Computed values

We ran r²SCAN on Pb$_2$AgZnBa$_2$ (C2/m) (remark: doubtful: it includes the strain energy of another functional's geometry) and found that its E$_{form}$ is -0.5 eV per atom.

We ran r²SCAN on RuHf$_4$ (P$\bar{1}$) and found that its a is 3.270 Å, its b lattice parameter is 5.749 Å, its cell parameter along the c axis is 5.753 Å, its theoretical density is 13.61 g/cm^3, its mean distance to the closest neighbouring atom is 2.784 Å and its mean nearest-neighbour (NN) distance of hafnium for a coordination number of 14 is 3.176 Å.

When the neutral point defect N$_{i}$ in Ti$_2$ScBa$_3$O$_9$ (P$\bar{3}$m1) (30-atom cell) is calculated with HSE, the total spin magnetic moment of the cell is 1 Bohr magnetons and the highest spin moment of any atom is 0.384 Bohr magnetons.

When Zr$_3$ScO (Pm$\bar{3}$m) is calculated with MACE-MPA-0 (machine-learned potential), the longitudinal wave speed c$_L$ in a polycrystal is 5.562 km s⁻¹, the polycrystalline shear wave velocity is 3.123 km s⁻¹ and the Debye characteristic temperature from elastic data is 388.8 K.

We ran r²SCAN on Cl substituting for I in a sheet of Au2BrI (1 in 9) (remark: doubtful) and found that its electron affinity is 2.9 eV.

We ran GGA-PBEsol on La2Zn2Al3 (Cmcm) and found that its DOS within ~0.4 eV of E$_F$ is 0.614 states/eV per atom.

We ran HSEsol on the point defect Zr$_{Ta}$ in MoNb$_2$TaC$_2$ (P3m1) (1 in 4) and found that its DOS within ~0.4 eV of E$_F$ is 0.271 states/eV per atom.

We ran r²SCAN on the (10-11) surface of TiMo4 (R-3m) (11.0 Å film) and found that its work function φ is 3.5 eV.

We ran r²SCAN on Au$_3$Y$_2$Si (Pmm2) and found that its DOS within ~0.4 eV of E$_F$ is 0.431 states/eV per atom.

We ran DFT-LDA on ZrGe$_2$N$_4$ (Cc) (remark: doubtful: it includes the strain energy of another functional's geometry) and found that its E$_{form}$ is -0.8 eV per atom.

When the neutral point defect v$_{Ta}$ in Co$_7$Ta (Fm$\bar{3}$m) (32-atom cell) is calculated with GGA-PBEsol, the DOS within ~0.4 eV of E$_F$ is 1.218 states/eV per atom, the spin polarization P close to the Fermi level is -48.10 %, the total spin magnetic moment of the cell is 37.9 Bohr magnetons and the highest spin moment of any atom is 1.749 Bohr magnetons.

When Nb$_2$Ta$_2$Ba$_5$O$_{15}$ (P3m1) is calculated with r²SCAN, the theoretical density is 7.080 g/cm^3, the mean distance to the closest neighbouring atom is 2.097 Å, the a is 5.808 Å, the cell parameter along the c axis is 11.84 Å, the mean nearest-neighbour (NN) distance of tantalum for a coordination number of 3 is 1.901 Å and the mean nearest-neighbour (NN) distance of niobium for a coordination number of 3 is 1.896 Å.